compound  space group  system  method  remark  result
monoclinic Al6AsP2Sb3  C2/m  -  HSE06  -  calculated energy gap 0.0 eV
Rb2VCl3F  Immm  +2.4% uniaxial strain along [001], other dimensions held  CHGNet 0.3.0 (machine-learned potential)  not the ground state  lowest optical-branch frequency at the BZ center (negative for an imaginary mode) 16.69 1/cm
BeZn5Te6  P3m1  -  WC  doubtful: it includes the strain energy of another functional's geometry  E_f -0.4 eV/atom
trigonal ordered Sn0.4375Ge0.5625  P3m1  -  HSE06  without LO-TO splitting  highest phonon wavenumber at q = 0 (without LO–TO splitting) 267 1/cm
hexagonal MoPRu  P-62m  -  PET-OMat-S (machine-learned potential)  -  mean atomic volume 14 Å³/atom
rhombohedral As2BeCs4  R-3m  -  PET-OMat-S+D3(BJ) (machine-learned potential)  -  Hill shear modulus 6.56 GPa; isotropic Young's modulus in the Voigt–Reuss–Hill (VRH) scheme 16.88 GPa; second-order elastic constant C11 22.98 GPa; second-order elastic constant C12 10.60 GPa; second-order elastic constant C13 5.23 GPa; second-order elastic constant C33 30.89 GPa
rhombohedral ordered Cd0.5Hg0.5Se0.5Te0.5  R3m  -  LDA  -  E_f -0.3 eV/atom
BaSrCu2Ga2  P-3m1  -  r2SCAN  -  ρph(300 K) in the ab plane 31.51 μΩ·cm; c-axis electron-phonon resistivity at 300 K 79.12 μΩ·cm; λep 0.664; 300 K electron mean free path 3.674 nm
trigonal GeLiP  P3m1  -  PBEsol  without LO-TO splitting  highest phonon wavenumber at q = 0 (without LO–TO splitting) 363 1/cm
cubic Ag3Ga  Pm-3m  +0.8% biaxial strain in the (111) plane  rSCAN  -  density of states within about 0.2 eV of the Fermi energy 0.304 states/eV per atom; Fermi-surface average of vF 11.82 10⁵ m/s
monoclinic S4Se2TeZn7  Cm  -  r2SCAN  -  me* 0.16 m_e
NiAuIn2  P-3m1  -  PET-OMat-S (machine-learned potential)  -  E_f -0.2 eV/atom